Calculated properties

Calculations on a HfCu4In(111) slab in F-43m with RPBE yield an adsorption energy of Cl by RPBE of -0.95 eV.

Calculations on a U2OsAl3(10-10) slab in P6_3/mmc with RPBE yield an adsorption energy of Cl by RPBE of -2.07 eV, an adsorption energy of OH by RPBE of -1.34 eV and an adsorption energy of Cl less that of OH by RPBE of -0.74 eV.

With RPBE, we obtain for a Ta5Ni6Sn6(001) slab in Cm an adsorption energy of Cl by RPBE of -2.70 eV, an adsorption energy of OH by RPBE of -2.30 eV and an adsorption energy of Cl less that of OH by RPBE of -0.40 eV.

With RPBE, we obtain for a MgTlBi(100) slab in Pnma an adsorption energy of Cl by RPBE of -1.03 eV.